{"formula": "η-carbide-type Ti₄Cu₂O", "case": "Nb incorporated on the Cu sublattice (NbCu), 1 in 8", "xc": "MACE-MPA-0 (machine-learned potential)", "substitution energy [eV]": 1.14}
{"formula": "SnGe₂(100) surface", "sg": "I-4m2, tetragonal", "case": "6.3 Å film, hydrogen-capped", "xc": "MACE-MPA-0 (machine-learned potential)", "surface energy referenced to the bulk and molecular H₂ [J/m2]": 0.364}
{"formula": "Y₂FeGa₆(111) surface", "sg": "Fm-3m, cubic", "case": "14.8 Å film", "xc": "DFT (r2SCAN)", "γ_surf [J/m2]": 1.06}
{"formula": "Si₄CGe₃(100) surface", "sg": "I-42m, tetragonal", "case": "13.1 Å film", "xc": "SG4", "remark": "doubtful: it includes the strain energy of another functional's geometry", "γ_surf [J/m2]": 1.39}
{"formula": "HfNb₂Mo₈", "sg": "C2/m, monoclinic", "xc": "HSEsol", "near-Fermi-level density of states (DOS, window half-width ≈ 0.4 eV) [states/eV per atom]": 0.477}
{"formula": "Pd₁₂Ag₃Cu", "sg": "P4/mmm, tetragonal", "case": "neutral missing Pd atom (VPd) (site 2 of 5), 32-atom cell, from the pure elements", "xc": "N12", "remark": "doubtful: it includes the strain energy of another functional's geometry", "energy of formation [eV]": 1.45}
{"formula": "MgPd₄Zn₃", "sg": "P4/mmm, tetragonal", "case": "neutral missing Mg atom (VMg), 32-atom cell", "xc": "vdW-DF2", "near-Fermi-level density of states (DOS, window half-width ≈ 0.4 eV) [states/eV per atom]": 0.232}
{"formula": "BaZn₂Bi₂(10-11) surface", "sg": "P-3m1, trigonal", "case": "7.2 Å film", "xc": "DFT (PBEsol)", "valence band maximum below the vacuum level [eV]": 3.74}